First-principles data

| compound | symmetry | system | method | remark | result |
|---|---|---|---|---|---|
| zinc-blende ZnS | F-43m | Mg hopping between interstitial positions, path: the lowest for long-range travel, charge +2 | r2SCAN meta-GGA | not checked against measurements | Em 0.91 eV |
| Ti3SiC2 | P63/mmc | Ge migration by the vacancy mechanism, on Si's site, paired with a vacancy of Si | RPBE on r2SCAN geometries | not checked against measurements; activation energies built on it missed their lab check | Em in the (001) plane 0.69 eV; highest transition-state energy among the impurity hops, referenced to the ground-state impurity–vacancy complex 0.69 eV |
| diffusion of the pair of substitutional Nb and a vacancy on Al sites in bulk CsCl-type IrAl | - | - | RPBE | not checked against measurements | migration energy barrier 3.49 eV |
| diffusion of the pair of substitutional P and a vacancy on Si sites along the (112)[1-10] symmetric tilt grain boundary in C11b WSi2 | - | - | GGA-PBEsol | not checked against measurements | migration energy along [1-10] 2.55 eV; migration energy along [11-1] 2.81 eV; lowest activation energy for migration along the boundary minus that in the bulk 1.59 eV; migration barrier in the easiest direction minus the bulk's, plus the segregation energy -0.45 eV |
| cubic RhAl | Pm-3m | Pd diffusion via vacancies, occupying the Al lattice site, associated with a missing Al atom | RPBE on r2SCAN geometries | not checked against measurements; an upper bound; activation energies built on it missed their lab check | migration barrier in all three dimensions 2.79 eV; highest transition-state energy among the impurity hops, referenced to the ground-state impurity–vacancy complex 1.60 eV |
| diffusion of the pair of substitutional Ti and a vacancy on Al sites along the (112)[1-10] symmetric tilt grain boundary in θ-CuAl2 | - | - | GGA-PBEsol | not checked against measurements; the defect's lowest form includes an antisite, and might come apart; a path might leave an antisite behind; a lower path may exist | migration energy along [1-10] 1.97 eV; migration energy along [11-1] 1.97 eV; lowest activation energy for migration along the boundary minus that in the bulk 0.58 eV; migration barrier in the easiest direction minus the bulk's, plus the segregation energy -0.04 eV |
| diffusion of the pair of substitutional P and a vacancy on Si sites in bulk C54 TiSi2 | - | - | GGA-PBEsol | the same calculation in r2SCAN missed its lab check | migration energy barrier 0.67 eV |
| orthorhombic IrSi | Pnma | Ag diffusion via vacancies, Si-substitutional, in a pair with V_Si, axes chosen so that c > a > b | r2SCAN meta-GGA | not checked against measurements; activation energies built on it missed their lab check | migration energy along [010] 1.12 eV; Em (3D), upper bound 2.13 eV; highest transition-state energy among the impurity hops, referenced to the ground-state impurity–vacancy complex 0.32 eV |
| cubic OsAl | Pm-3m | Zr diffusion via vacancies, starting from an Zr_Os–V_Os pair, whose minimum-energy arrangement puts Zr on the Al sublattice | r2SCAN meta-GGA | not checked against measurements; an upper bound; activation energies built on it missed their lab check | migration barrier in all three dimensions 3.29 eV; highest transition-state energy among the impurity hops, referenced to the ground-state impurity–vacancy complex 1.74 eV |
| hexagonal HfB2 | P6/mmm | Fe diffusion via vacancies, occupying the Hf lattice site, associated with a missing Hf atom | RPBE on r2SCAN geometries | not checked against measurements; an upper bound; activation energies built on it missed their lab check | Em in the (001) plane 4.78 eV; highest transition-state energy among the impurity hops, referenced to the ground-state impurity–vacancy complex 1.98 eV |
| diffusion of the interstitial N along the coincidence interface of RuAl(110) with N-terminated TiN(111) | - | 13:21 lattice match, 11.3° rotation, strains of 1.7% and -1.2% in TiN | r2SCAN meta-GGA | this method missed its lab check; an idealized interface | migration energy along [001] 1.93 eV; migration energy along [1-10] 1.93 eV; lowest activation energy for migration along the boundary minus that in the bulk -0.05 eV; migration barrier in the easiest direction minus the bulk's, plus the segregation energy -0.24 eV |
| hexagonal ZrB2 | P6/mmm | Os diffusion via vacancies, occupying the Zr lattice site, associated with a missing Zr atom | r2SCAN meta-GGA | not checked against measurements; activation energies built on it missed their lab check | Em in the (001) plane 5.14 eV; Em (3D), upper bound 7.35 eV; highest transition-state energy among the impurity hops, referenced to the ground-state impurity–vacancy complex 4.23 eV |
| Mo2C | Pbcn | Ti migration by the vacancy mechanism, on Mo's site, paired with a vacancy of Mo, axes a < c < b | optB86b-vdW on r2SCAN geometries | not checked against measurements; activation energies built on it missed their lab check | migration energy along [100] 2.65 eV; upper bound on Em for in-plane migration in (010) 2.69 eV; Em (3D), upper bound 2.69 eV; highest transition-state energy among the impurity hops, referenced to the ground-state impurity–vacancy complex 2.65 eV |
| diffusion of the pair of substitutional Cu and a vacancy on N sites along the Σ13 (510)[001] symmetric tilt grain boundary in rock-salt TiN | - | - | r2SCAN meta-GGA | not checked against measurements | migration energy along [001] 2.70 eV |
| Ta | Im-3m | Li migration by the interstitial mechanism | r2SCAN meta-GGA | not checked against measurements; too small to resolve in some methods; activation energies built on it missed their lab check | migration barrier in all three dimensions 0.00 eV |
| V_Mo on the Si-terminated C11b MoSi2(001) surface | - | most stable bulk-truncated termination | GGA-PBEsol | the same calculation in r2SCAN missed its lab check on pure metals' adatoms; a lower path may exist; this ideal face wouldn't be stable in equilibrium | activation energy for migration 2.98 eV |
| AuAl2 | Fm-3m | Zn migration by the vacancy mechanism, on Al's site, paired with a vacancy of Al | PBEsol on r2SCAN geometries | not checked against measurements; activation energies built on it missed their lab check | migration barrier in all three dimensions 0.97 eV; highest transition-state energy among the impurity hops, referenced to the ground-state impurity–vacancy complex 0.77 eV |
| cubic PtAl2 | Fm-3m | Mn diffusion via vacancies, occupying the Al lattice site, associated with a missing Al atom | PBEsol on r2SCAN geometries | not checked against measurements; activation energies built on it missed their lab check | migration barrier in all three dimensions 0.91 eV; highest transition-state energy among the impurity hops, referenced to the ground-state impurity–vacancy complex 0.76 eV |
| cubic RuSi | Pm-3m | Sb diffusion via vacancies, starting from an Sb_Ru–V_Ru pair, whose minimum-energy arrangement puts Sb on the Si sublattice | RPBE on r2SCAN geometries | not checked against measurements; an upper bound; activation energies built on it missed their lab check | migration barrier in all three dimensions 2.93 eV; highest transition-state energy among the impurity hops, referenced to the ground-state impurity–vacancy complex 1.04 eV |
| hexagonal Ti2AlN | P63/mmc | Ga hopping between interstitial positions | RPBE on r2SCAN geometries | not checked against measurements | Em in the (001) plane 0.13 eV; Em (3D), upper bound 7.64 eV; transition-state solution energy of Ga, highest saddle, vs. elemental bulk Ga 1.86 eV |
| NiSi2 | Fm-3m | Pd migration by the interstitial mechanism | RPBE on r2SCAN geometries | not checked against measurements | migration barrier in all three dimensions 1.40 eV; transition-state solution energy of Pd, highest saddle, vs. elemental bulk Pd 2.76 eV |
| HfC | Fm-3m | In migration by the interstitial mechanism | RPBE on r2SCAN geometries | not checked against measurements | migration barrier in all three dimensions 3.09 eV; transition-state solution energy of In, highest saddle, vs. elemental bulk In 12.79 eV; energy of the true interstitial relative to the lowest-energy configuration, in which it occupies a host site 1.66 eV; migration barrier for purely interstitial diffusion, without occupying a host lattice site 1.44 eV |
| hexagonal GeO2 | - | Au hopping between interstitial positions, path: the lowest for long-range travel along one line, charge +1 | r2SCAN meta-GGA | not checked against measurements | Em 0.64 eV |
| tetragonal TiTaN2 | I41/amd | Au hopping between interstitial positions, chemically ordered alloy | optB86b-vdW on r2SCAN geometries | not checked against measurements | migration energy along [100] 2.13 eV; migration barrier in all three dimensions 2.26 eV; transition-state solution energy of Au, highest saddle, vs. elemental bulk Au 12.51 eV; energy of the true interstitial relative to the lowest-energy configuration, in which it occupies a host site 1.31 eV; migration barrier for purely interstitial diffusion, without occupying a host lattice site 0.93 eV |